Computed values

SiSn (Cm) by PBEsol → V/N 26.7 A^3/atom
L10 AuCu (P4/mmm), pressurized to 6 GPa by LDA → ab-plane ρ × λ 7.976 10⁻¹⁶ Ω m², ρλ product along [001] 8.942 10⁻¹⁶ Ω m²
rutile GeO$_2$ (P4$_2$/mnm), pressurized to 7.5 GPa by PBE+D3 → calculated minimum direct band gap 1.447 eV [experimental value: GeO2 (rutile, P42/mnm) at ambient pressure: band gap 4.68 eV]
ZrSiC$_2$ (R3m), (0001)-plane biaxial strain: +4.5% by PBE → (0001) out-of-plane strain -2.414 %
fluorite-type SnO$_2$ by rigid-ion Morse (force field) → Voigt–Reuss–Hill shear modulus 99.45 GPa, VRH Young's modulus 261.1 GPa, elastic stiffness c11 616.2 GPa, elastic stiffness c12 40.72 GPa, elastic stiffness c44 39.40 GPa, Poisson's ratio (Hill) 0.313 [experimental value: SnO2 (P42/mnm): shear modulus 101.7 GPa, Young's modulus 263 GPa (298 K), Poisson's ratio 0.29 (298 K)]
W$_3$GaC (Pm-3m) by r2SCAN → calculated band gap 0.00 eV
CoPt$_2$Ni (Cm) by r2SCAN+rVV10 → total magnetic moment per atom 0.88 μ_B/atom
PrPd2Sb2 (I4/mmm), on the lattice of PrNi2Sb2 by PBE (remark: doubtful) → D(E) averaged from about 0.2 eV below to about 0.2 eV above E$_F$ 1.765 states/eV per atom
ordered Mg$_{0.75}$Cd$_{0.25}$O (Pm-3m), (001)-plane biaxial strain: +1% by PET-OMAD-S (machine-learned potential) → total energy per atom referenced to zero strain 1.691 meV atom⁻¹, mean in-plane normal stress in the tension-positive convention 2.511 GPa
ordered Mg$_{0.5}$Zn$_{0.5}$O (P-4m2), (001)-plane biaxial strain: +1.5% by PBE → a-axis lattice constant 3.333 Å, cell parameter along the c axis 4.443 Å, density 4.093 g cm⁻³, ⟨d$_{NN}$⟩ 1.997 Å, shortest bond length from Mg to its first coordination sphere 1.991 Å, largest Mg–ligand distance in the first coordination shell 1.991 Å
La$_2$NP (R-3m) by PET-MAD-S 1.6 (machine-learned potential) → lowest optical phonon frequency at Γ (imaginary shown as negative) 83.50 cm-1
ordered Hg$_{0.5}$Zn$_{0.5}$S (P3m1) by HSE03 → calculated band gap 1.30 eV